First-principles data

crystal  symmetry  case  theory  calculated smallest direct gap [eV]
potassium hexabromostannate(IV)  P21/c  biaxially strained by -0.5% in the (001) plane  HSE06@PBE  2.860